Compound & Case & Method & Remark & Onset of the O K-edge absorption (where the cross-section reaches 0.25 Mb) [eV] & Centroid of the O K-edge absorption (over 528 to 548 eV) [eV] & Peak energy of the O K-edge absorption (1st of 2 peaks) [eV] & Peak energy of the O K-edge absorption (2nd of 2 peaks) [eV] \\
\hline
InGaZnO4 (amorphous, low density, 5.53 g/cm³) & O atom (neighbours Ga at 1.89 Å (which has 5 O), Zn at 2.02 Å (4 O), In at 2.04 Å (5 O)), melt-quench model no. 7, without defects, 1 eV smearing, energy calibration from the experimental ZnO peak position & r²SCAN with a full core hole & such values missed their lab check; a learned potential made the glass & 531.72 & 538.53 & 533.7 & 539.6 \\